{"compound": "orthorhombic barium metasilicate", "system": "temperature: 150", "method": "Boltzmann equation in r2SCAN", "mean lattice thermal conductivity at 150 K by the Boltzmann equation in r2SCAN [W/(m K)]": 1.62, "lattice thermal conductivity in its worst direction at 150 K by the Boltzmann equation in r2SCAN [W/(m K)]": 1.04, "ratio of the best direction's lattice thermal conductivity to the worst's at 150 K by the Boltzmann equation in r2SCAN": 2.59, "mean width of the phonons, as a share of their frequency, at 150 K by the Boltzmann equation in r2SCAN [%]": 4.37, "share of the lattice thermal conductivity that is tunnelling between modes at 150 K by the Boltzmann equation in r2SCAN [%]": 12.82}